Computed values

[rev-vdW-DF2] SiHI2 adsorbed on Si-terminated tetragonal MoSi2(112) precovered with 14.5 F per nm², 1.24 nm² cell (remark: the surface itself rearranges; the layer rearranges into a higher form than its reference, and a lower one may exist; an adsorbed state may be short-lived; the layer has a lower arrangement that the search missed; may include a further rebuilding of the surface): shortest bond from adsorbate Si to surface Si = 2.44 Å, longest I-Si bond length in the adsorbate = 2.50 Å, length of the Si–H bond in the adsorbed state = 1.48 Å
[rev-vdW-DF2] atomic Si adsorbed on Si-terminated Mo3Si(110) precovered with 5.9 O per nm², simulation cell of 1.35 nm² in the surface plane: shortest bond from adsorbate Si to surface Si = 2.36 Å, closest Si(ads)–Mo(surf) contact = 2.50 Å